With MACE-MPA-0 (machine-learned potential), we obtain for SrInAlGe2 in P3m1 a heat of formation of -0.31 eV per atom.

With HSE06 hybrid DFT, we obtain for HgCd3STe3 in Pm, no. 6 (external pressure of 6 GPa) a computed direct gap E_g,dir of 1.135 eV.

Calculations on AgPt2Zr in I4/mmm, no. 139 with DFT (PBEsol) yield a heat of formation of -0.77 eV per atom.

Calculations on WMo2C3 in Cm with r2SCAN meta-GGA yield a volume of 10.4 Å^3/atom.

Calculations on ordered TaGe0.5Si1.5 in Amm2, no. 38 with r2SCAN+rVV10 yield a heat of formation of -0.32 eV per atom.

With BEEF-vdW, we obtain for ZnAuAgMgCa in C222_1, no. 20 a volume of 22.5 Å^3/atom.

With vdW-DF-cx, we obtain for Ag2CuCoCa4N2 in I4/mmm, no. 139 (remark: doubtful: it includes the strain energy of another functional's geometry) a heat of formation of -0.58 eV per atom.

Calculations on Hg3S2Se in Imm2, no. 44 with r2SCAN meta-GGA (remark: without LO-TO splitting) yield a highest-frequency Γ mode without LO–TO splitting of 269 cm^-1.

Calculations on quaternary Heusler SnNiCoMn (+0.5% isotropic strain within the (001) plane) with DFT-LDA yield an electronic density of states near the Fermi level (within about 0.2 eV) of 0.936 states/eV per atom, an average band velocity magnitude at E_F of 3.073 10⁵ m/s, a spin polarization around the Fermi energy of -42.84 % and a largest local spin magnetic moment μ_spin of 3.303 Bohr magnetons.

With OFR2, we obtain for In2ZnLaAg in I-4m2, no. 119 a heat of formation of -0.39 eV per atom.

With B3LYP, we obtain for bismite (Bi2O3) (+1.6% isotropic strain within the (001) plane) a computed direct gap E_g,dir of 4.039 eV. In the lab, unstrained Bi2O3 (β, tetragonal, P-421c) shows a band gap of 2.58 eV.

With DFT-LDA, we obtain for Cu3AgIr in Cm, no. 8 an electronic density of states near the Fermi level (within about 0.2 eV) of 0.527 states/eV per atom.

Calculations on AuScS2 in P3m1, no. 156 with HISS+SOC yield a computed direct gap E_g,dir of 2.799 eV.

With HSE06 hybrid DFT, we obtain for AlTa3C2 MAX phase (under uniaxial strain of +0.5% in the [1-100] direction) an electronic density of states near the Fermi level (within about 0.4 eV) of 0.124 states/eV per atom, a total energy per atom referenced to zero strain of 0.463 meV atom⁻¹ and a longitudinal stress in uniaxial tension (+) or compression (−) of 2.184 GPa.

Calculations on AlGaCuIr in Cmme, no. 67 with DFT (PBEsol) yield a softest optical mode frequency at q = 0 (negative if unstable) of 69.85 cm^-1, an electron-phonon coupling constant λ of 0.174 and an electron mean free path (EMFP) at room temperature of 41.85 nm.

With DFT (PBEsol), we obtain for TaScSr2O6 in P4/mmm, no. 123 a bulk modulus K of 164 GPa.

Calculations on CdAu2SiTe4 in I-42m, no. 121 with HSE06 hybrid DFT yield a volume of 30.8 Å^3/atom.

With SevenNet-0 (machine-learned potential), we obtain for PtTa5 in C2/m, no. 12 (+0.75% isotropic strain within the (100) plane) a softest optical mode frequency at q = 0 (negative if unstable) of 48.24 cm^-1.

With DFT (PBEsol), we obtain for In6P3AsSb2 in P3m1, no. 156 an elastic constant C44 of 22.16 GPa, a Poisson's ratio from the Hill-averaged bulk and shear moduli of 0.302, a Vickers hardness predicted by an empirical model of 3.726 GPa, a v_L (polycrystal) of 4.058 km s⁻¹, a shear sound speed (polycrystalline) of 2.160 km s⁻¹ and a Debye temperature from elastic wave velocities of 234.4 K.

Calculations on MoCaBa2O6 in C2/m, no. 12 with DFT (PBEsol) yield a heat of formation of -2.79 eV per atom.

Calculations on GaInMg5 in P4/mmm, no. 123 with r2SCAN meta-GGA yield a volume of 22.4 Å^3/atom.

With SevenNet-0 (machine-learned potential), we obtain for SnGaO2 in R-3m, no. 166 an elastic constant C44 of 22.29 GPa, a Poisson's ratio from the Hill-averaged bulk and shear moduli of 0.334, a v_L (polycrystal) of 5.006 km s⁻¹, a shear sound speed (polycrystalline) of 2.502 km s⁻¹ and a Debye temperature from elastic wave velocities of 347.3 K.

With MACE-MPA-0 (machine-learned potential), we obtain for TiAg3 in P63/mmc (-1% biaxial strain in the (0001) plane) a softest optical mode frequency at q = 0 (negative if unstable) of 68.26 cm^-1.

Calculations on NiCoGa2 in P4/mmm with PET-OMat-S (machine-learned potential) yield a volume of 12.2 Å^3/atom.